When CaCu$_9$Cd$_2$ (space group P4/mbm) (geometry optimized at the r²SCAN level) is calculated with LAK + Boltzmann transport with a constant mean free path (remark: not checked against measurements), the transverse orbital magnetoresistance Δρ/ρ (averaged over three axes, with field times mean free path at 100 T nm) is 8.5 %, the transverse orbital magnetoresistance Δρ/ρ (averaged over three axes, with field times mean free path at 1000 T nm) is 120 %, the longitudinal orbital magnetoresistance Δρ/ρ (averaged over three axes, with field times mean free path at 100 T nm) is 4.7 % and the longitudinal orbital magnetoresistance Δρ/ρ (averaged over three axes, with field times mean free path at 1000 T nm) is 45 %.
When VP$_2$ (space group C2/m) (structure optimized with r2SCAN, axes chosen so that a > c > b) is calculated with HSE06 + Boltzmann transport with a constant mean free path (remark: not checked against measurements; its Fermi surface is small, so slight doping could change this greatly), the transverse orbital magnetoresistance Δρ/ρ (averaged over three axes, with field times mean free path at 100 T nm) is 5.4 %, the transverse orbital magnetoresistance Δρ/ρ (averaged over three axes, with field times mean free path at 1000 T nm) is 130 %, the longitudinal orbital magnetoresistance Δρ/ρ (averaged over three axes, with field times mean free path at 100 T nm) is 2.0 % and the longitudinal orbital magnetoresistance Δρ/ρ (averaged over three axes, with field times mean free path at 1000 T nm) is 22 %.